Calculated properties

Formula; Space group; Theory; Result
Sn₃S₃Se₂Te; P3m1; optB88-vdW; density of states N(E) averaged over approximately E_F ± 0.2 eV 0.172 states/eV per atom
Cr₃MnGa₂; P4mm; HSE03; "density of states N(E) averaged over approximately E_F ± 0.2 eV 0.524 states/eV per atom; arithmetic mean of the Voigt and Reuss shear moduli 126.4 GPa; polycrystalline Young's modulus (Hill) 316.8 GPa; elastic stiffness coefficient c11 392.2 GPa; elastic stiffness coefficient c12 126.5 GPa; elastic stiffness coefficient c13 149.9 GPa"
TiSnPtTe₆; P3m1; r2SCAN meta-GGA; density of states N(E) averaged over approximately E_F ± 0.2 eV 0.404 states/eV per atom
Sc6Sn2C; Fm-3m; HSE06 hybrid DFT; density of states N(E) averaged over approximately E_F ± 0.2 eV 0.816 states/eV per atom